KZn2UCl8 [R-3] | r2SCAN+U | effective mass of conduction electrons within the a–b plane: 1.7 m_0 | electron effective mass along [001]: 13 m_0
LaCuTe2 [P21/c] | HSE06 | theoretical E$_g$: 0.43 eV
Gd₂H₂I₃Br [P3m1] | r2SCAN+rVV10 | average Gd Bader charge: 1.84 e | average H Bader charge: -0.62 e | average I Bader charge: -0.59 e | average Br Bader charge: -0.67 e
intermetallic SrZrBi [P4/nmm, #129] | r2SCAN+rVV10 | DOS at E$_F$ with SOC: 0.33 per eV per atom